[DD-PBE0 on HSE06 geometries] C (space group Fd-3m), Be on C's site next to Ge on C's site, charge -1, spin 1/2, about C3v symmetry: sum of Be atomic spin populations = 0.21 electrons, sum of C atomic spin populations = 0.53 electrons, sum of Ge atomic spin populations = 0.27 electrons
[PBEsol on HSE06 geometries] monoclinic Ga2O3, Be-Be pair (Be_Ga–Be_Ga), q = -1, S = 1/2, at the Ga site with 4 O neighbors (avg. 1.84 Å) and the Ga site with 4 O neighbors (avg. 1.84 Å), approximately Cs symmetry: sum of Be atomic spin populations = -0.01 electrons, sum of Ga atomic spin populations = -0.01 electrons, sum of O atomic spin populations = 1.02 electrons